First-principles data

According to r2SCAN+rVV10, a neutral Au-site vacancy (next to 6 Ag, 3 Au and 3 Sn) in Au₃Ag₄Sn₂ (C2/m, monoclinic) (simulation box of 36 atoms) has a near-Fermi-level density of states (DOS, window half-width ≈ 0.4 eV) of 0.302 states/eV per atom.
According to hybrid DFT (HSE06), BeCd₃Te₄ (I4̄2m, tetragonal) has a theoretical band gap of 2.00 eV.
At the PET-OMAD-S (machine-learned potential) level, LuSc₅Ru₄Al₂ (I4/mmm, tetragonal) shows a volume of 17.2 Å^3/atom.
According to DFT (LDA), ScPt2Si (Cmcm) (remark: doubtful: it includes the strain energy of another functional's geometry) has an E_form of -1.17 eV atom⁻¹.
At the DFT-PBEsol level, VRuCoSi₃ (R3m, rhombohedral) shows a near-Fermi-level density of states (DOS, window half-width ≈ 0.4 eV) of 0.635 states/eV per atom.
According to DFT-PBEsol, the (001) face of plutonium dodecaboride (Fm3̄m, cubic) (7.4 Å slab) has a magnetic moment of 0.40 μB per atom.
At the hybrid DFT (HSE06) level, NiRh₇Pd₂ (C2, monoclinic) (remark: doubtful: the cell isn't fully relaxed) shows a magnetic moment of 1.16 μB per atom.
According to DFT-PBEsol, Pd₈Al (I4/mmm, tetragonal) has an E_form of -0.31 eV atom⁻¹.
At the DFT (r2SCAN) level, neutral H in an interstitial position in Ir₃Ni₇ (C2/m, monoclinic) (simulation box of 30 atoms) shows a near-Fermi-level density of states (DOS, window half-width ≈ 0.4 eV) of 1.512 states/eV per atom.
At the DFT-PBEsol level, K₂MnHgCl₆ (P1̄, triclinic) (remark: not the ground state; doubtful: the gap is so narrow that the bands may be inverted) shows a hole effective mass (harmonic mean over directions) of 0.690 m₀.
At the HSEsol level, MnCo₁₀Ni (Pmm2, orthorhombic) shows a near-Fermi-level density of states (DOS, window half-width ≈ 0.4 eV) of 0.353 states/eV per atom, a near-EF spin polarization of -44.85 % and a largest local magnetic moment (spin contribution) of 3.510 μB.
At the PET-OMat-S (machine-learned potential) level, K₂CuAgHf₂S₆ (Amm2, orthorhombic) shows a Debye temperature from elastic wave velocities of 245.8 K.